DFT results

Compound, Symmetry, Theory, Remark, Heat of formation [eV per atom]
YAgS₂, Pmm2, HSE06 hybrid DFT, doubtful: it includes the strain energy of another functional's geometry, -1.42
Cd₃Ga₃Bi₃SeS₂, Cm, BEEF-vdW, -, -0.31
Nb3Ga, Pmmn, HSE06 hybrid DFT, -, -0.17
Sr₄ZrPb₃O₁₂, P1̄, mBEEF, doubtful: it includes the strain energy of another functional's geometry, -2.35
ScPSe3, P21/m, DFT (PBEsol), -, -0.82
Sr₂Li₂HfSe₅, C2/m, PET-MAD-S 1.6 (machine-learned potential), -, -1.83
SrCa₂As₂, P3̄m1, HSE06 hybrid DFT, -, -1.31
Rb₂HfI₆, R3̄, r2SCAN meta-GGA, doubtful: it includes the strain energy of another functional's geometry, -1.56